formula & case & method & remark & transition level above valence band of amorphous In2O3 (+1/0) [eV] & transition level above valence band of amorphous In2O3 (+1/-1) [eV] \\
\hline
interstitial H atom in the vicinity of the a-HfO$_{2}$/a-In$_{2}$O$_{3}$ interface & on the a-HfO$_{2}$ side, 5.4 Å from interface 2, bonds: 1 O at charge +1, 2 Hf at charge -1 & HISS & one site in one model; one charge is only metastable; the same calculation in HSE06 missed its lab check & 6.34 & 3.98 \\